First-principles data

We ran r2SCAN meta-GGA on NbSi2 deposited on Ga2AsP(110) and found that its areal energy density of the interface is 1.27 J/m2. When YGa deposited on AlN(0001) is calculated with r2SCAN with HSE06 band edges (remark: this method failed its lab check), the Schottky barrier height for electrons is 2.23 eV and the Schottky barrier height for holes is 3.38 eV. We ran HSE06 + SOC on the interface of Ga0.125In0.875P with Al0.3125In0.6875As (substrate: InP(001)) and found that its Ec(second layer) - Ec(first layer) is -0.048 eV, its Ev(first layer) - Ev(second layer) is -0.294 eV, its calculated bandgap of the first layer is 1.345 eV and its calculated bandgap of the second layer is 1.003 eV. When Te in place of Si at the interface of TiSi(001) on Si(111) (1.95×10¹⁴ per cm²) is calculated with r2SCAN meta-GGA (remark: the contact is strongly strained; a lone dopant may differ; an idealized interface; this method failed its lab check), the dopant segregation energy (interface minus Si bulk) is -1.37 eV and the ΔE_seg (TiSi bulk → interface) is -1.17 eV.